Simulation summary

the aqueous cleavage of the Sc-N bond of ScF2(H2O)-NHSc(OH)2(H2O) (a cluster model of ScN) by H2O2 (keeping its O-O bond), 3 further explicit waters, etchant at 1 mol/L, an alternative to the lowest path found, a path on which the metal first binds the new group by r²SCAN-D4/SMD//B3LYP-D4 (remark: this method missed its lab check; the metal has fewer neighbors than in many solids, so may react far more easily than its film; the metal may hold too few waters; ωB97M-V's barriers on metals are below measured ones; forms with a further bridge, which can be much lower, were left out) -> Δ‡G at 25 °C (greatest increase from the reactants or any preceding local minimum) 57.1 kJ mol⁻¹
rupture of the Si–N linkage upon H2F3⁻ attack on Si(NH2)(OH)2–NHSiH3 (a molecular model of silicon nitride) in aqueous media, plus 3 explicit H2O, etchant conc. 1 M, proceeding associatively by ωB97M-V/SMD//B3LYP-D4 (remark: this method missed its lab check; probably overstates the barrier, as another protonated group would leave first; ωB97M-V's Si-N barriers are far below those from measured etch rates) -> Δ‡G at 25 °C (greatest increase from the reactants or any preceding local minimum) 40.7 kJ mol⁻¹, decadic logarithm of the Eyring–Polanyi rate per bond in s⁻¹ at 25 °C with etchant at 1 mol dm⁻³ 5.7
aqueous-phase hydrolysis of the Si-O linkage by water in the Si(OSiH3)2(OH)-OH cluster representing SiO2, +3 explicit H2O, pure H2O, associative, not the lowest path found by LC-ωPBE-D3(BJ)/SMD//B3LYP-D4 (remark: this method missed its lab check) -> Δ‡G at 25 °C (greatest increase from the reactants or any preceding local minimum) 89.4 kJ mol⁻¹
the aqueous cleavage of the W-N bond of WO2(OH)-NHWO2OH (a cluster model of the oxidised surface of a nitride of W) by water, 3 further explicit waters, in pure water, hydrolysis by PBE0-D3(BJ)/SMD//B3LYP-D4 (remark: this method missed its lab check; the metal has fewer neighbors than in many solids, so may react far more easily than its film; the metal may hold too few waters; ωB97M-V's barriers on metals are below measured ones; forms with a further bridge, which can be much lower, were left out) -> Δ‡G at 25 °C (greatest increase from the reactants or any preceding local minimum) 22.8 kJ mol⁻¹, log10 of the Eyring rate constant per bond (s⁻¹) in pure water at 25 °C 8.8
H3PO4 attack on a Sn(OH)3-OSn(OH)3 cluster representing SnO2 with Sn–O bond rupture in aqueous medium, no further explicit waters, etchant at 1 mol/L, a path on which the metal first binds the new group by ωB97M-V/C-PCM//B3LYP-D4 (remark: this method missed its lab check; the metal has fewer neighbors than in many solids, so may react far more easily than its film; the metal may hold too few waters; ωB97M-V's barriers on metals are below measured ones; forms with a further bridge, which can be much lower, were left out) -> Δ‡G at 25 °C (greatest increase from the reactants or any preceding local minimum) 67.3 kJ mol⁻¹, decadic logarithm of the Eyring–Polanyi rate per bond in s⁻¹ at 25 °C with etchant at 1 mol dm⁻³ 1.0
cleavage of the Si–Cl bond in the Si(SiH3)3–Cl cluster model of halogen-etched silicon by HF2⁻ in aqueous solution, plus 2 explicit H2O, etchant conc. 1 M, proceeding associatively by ωB97M-V/SMD//B3LYP-D4 (remark: this method missed its lab check; rough, as its top isn't a saddle) -> Δ‡G at 25 °C (greatest increase from the reactants or any preceding local minimum) 15.5 kJ mol⁻¹, decadic logarithm of the Eyring–Polanyi rate per bond in s⁻¹ at 25 °C with etchant at 1 mol dm⁻³ 10.1
aqueous-phase hydrolysis of the Si-Ge linkage by water in the SiF3-Ge(SiH3)3 cluster representing SiGe, extra explicit H2O: 3, medium: pure water, mechanism: associative by PBE0-D3(BJ)/SMD//B3LYP-D4 (remark: this method missed its lab check; ωB97M-V's barriers for Ge and SiGe are far above those from measured etch rates) -> Δ‡G at 25 °C (greatest increase from the reactants or any preceding local minimum) 56.4 kJ mol⁻¹, log10 of the Eyring rate constant per bond (s⁻¹) in pure water at 25 °C 2.9
Si–O bond scission in aqueous Si(GeH3)3-OH, a molecular model of SiGe, by H2O with the aid of H3PO4, extra explicit waters: 3, etchant: 1 M, mechanism: direct (no adduct), path: alternative to the lowest found by LC-ωPBE-D3(BJ)/SMD//B3LYP-D4 (remark: this method missed its lab check) -> Δ‡G at 25 °C (greatest increase from the reactants or any preceding local minimum) 79.6 kJ mol⁻¹